BiSc4Sb3Te4 in I4mm, No. 107 by OFR2 → E_f -0.86 eV/atom
NiCo4Sc5 in P4/mmm, No. 123 by SevenNet-l3i5 (machine-learned potential) → shear modulus (VRH average) 30.21 GPa, VRH-averaged elastic modulus E 83.47 GPa, C11 171.7 GPa, C12 86.43 GPa, C13 92.37 GPa, C33 171.8 GPa
Cu4Cd2SiGeS8 in Pm by PET-OMat-S (machine-learned potential) → shear modulus (VRH average) 26.92 GPa, VRH-averaged elastic modulus E 71.60 GPa, maximum zone-centre phonon frequency ω_max of the modelled cell 480.1 cm⁻¹, ΔH_mix relative to Cu2CdSiS4 (Pmn21) and Cu2CdGeS4 (Pmn21) 0.787 meV/atom, Poisson's ratio (Hill) 0.330, aggregate compressional wave velocity V_P 4.929 km s⁻¹
BePb3N2O in P4/mmm, No. 123 by PBEsol (remark: without LO-TO splitting) → maximum zone-center phonon frequency (no LO-TO splitting) 1157 cm⁻¹
VS2 in P63mc by r2SCAN → DOS within ~0.2 eV of E_F 0.366 states/eV per atom, degree of spin polarisation around E_F 73.39 %, maximum spin magnetic moment on a single atom 1.168 Bohr magnetons
Al2PbMn in I4/mmm, No. 139 by HISS → average volume per atom 20.1 Å3/atom
K2HgSnSe4 in I-42m by PBEsol → static ε_r 11.7
Ag2ZnGa in I-4m2 by PBEsol → ρ(300 K) 13.0 μΩ cm
NaK2AgO2 in I4/mmm by r2SCAN → crystallographic density D_x 3.151 g cm⁻³, mean distance to the closest neighbouring atom 2.284 angstrom, cell parameter a 5.526 angstrom, cell length c 8.322 angstrom, mean distance between the sodium site and the 2 closest atoms 2.154 angstrom
CdCaBaSb2 in Cmc2_1, No. 36 by PET-MAD-S 1.6 (machine-learned potential) (remark: without LO-TO splitting) → maximum zone-center phonon frequency (no LO-TO splitting) 219 cm⁻¹
NbLu2KO6 in R3, No. 146 by r2SCAN → E_f -3.24 eV/atom
ZnHgBeSe3 in Imm2, No. 44 by PBEsol (remark: doubtful) → mean high-frequency relative permittivity 8.758, directionally averaged long-wavelength refractive index 2.959
SnHg2SiAs4 in I-4, No. 82 by LDA → minimum optical phonon frequency ω_min at the Γ point (imaginary modes negative) 25.69 cm⁻¹
ZnAu2AgBa in I-4m2, No. 119 by MACE-MPA-0 (machine-learned potential) → C44 14.45 GPa, Poisson's ratio (Hill) 0.388, aggregate compressional wave velocity V_P 2.698 km s⁻¹, speed of sound (shear waves, polycrystal) 1.154 km s⁻¹, Debye temperature from elastic constants 133.6 K
LaPtGe2Si in I4mm by r2SCAN → crystallographic density D_x 8.603 g cm⁻³, mean distance to the closest neighbouring atom 2.600 angstrom, cell parameter a 4.486 angstrom, cell length c 9.732 angstrom, mean distance between the platinum site and the 5 closest atoms 2.488 angstrom
Cd4MgO5 in I4/m, No. 87 by SevenNet-0 (machine-learned potential) → E_f -1.35 eV/atom
zincblende CdS by HISS → theoretical E_g 2.57 eV; vs expt.: band gap 2.5 eV (cubic, direct)
AlIn4As2P3 in Imm2, No. 44 by SOGGA → E_f -0.19 eV/atom
TiZrGe in I4/mmm, No. 139 by LDA → theoretical E_g 0.00 eV
Mg2SeI2 in P-3m1, No. 164 by TM → electron effective mass 0.38 m0
NbHfSrBaO6 in F-43m, No. 216 by SCAN → average volume per atom 13.9 Å3/atom
CdIn2GeSbAs3 in Cm by r2SCAN → average volume per atom 28.4 Å3/atom
InZrHf2C in P4/mmm, No. 123, cell parameters taken from Hf2TiInC by SG4 (remark: without LO-TO splitting) → maximum zone-center phonon frequency (no LO-TO splitting) 813 cm⁻¹
RbCsSe in F-43m, No. 216 by PET-MAD-S 1.6 (machine-learned potential) → minimum optical phonon frequency ω_min at the Γ point (imaginary modes negative) 64.92 cm⁻¹, lattice thermal conductivity (κ_xx + κ_yy + κ_zz)/3 at 300 K 1.135 W m⁻¹ K⁻¹, mean phonon thermal conductivity κ_ph at 300 K, excluding phonon-isotope scattering 1.137 W m⁻¹ K⁻¹
RhCu4Al5 in P4/mmm by PBEsol → average volume per atom 13.0 Å3/atom
Ga3InPSb3 in P3m1, No. 156 by GAM → minimum optical phonon frequency ω_min at the Γ point (imaginary modes negative) 33.52 cm⁻¹
TiTaN2 in P-62m, No. 189 by r2SCAN → DOS within ~0.4 eV of E_F 0.589 states/eV per atom
InTlNa2Br4 in P2/m, No. 10, uniaxial [100] strain of +3%, laterally clamped by PBEsol → elastic strain energy 2.319 meV/atom, applied uniaxial stress (σ > 0 for tension) 0.788 GPa
PtZr3 in Pm-3n, No. 223 by HSE06 (remark: doubtful: the average over energy may be far from the value at the Fermi level itself, and can even change the other way) → DOS within ~0.2 eV of E_F 0.855 states/eV per atom
Ga2BaGe2 in I4/mmm, No. 139 by HSE06 → E_f -0.36 eV/atom
K5H4Cl in Immm, No. 71 by HSE06 → theoretical direct gap E_g,dir 4.731 eV
Rb2KCsTe2 in P-3m1, No. 164 by r2SCAN (remark: without LO-TO splitting) → maximum zone-center phonon frequency (no LO-TO splitting) 108 cm⁻¹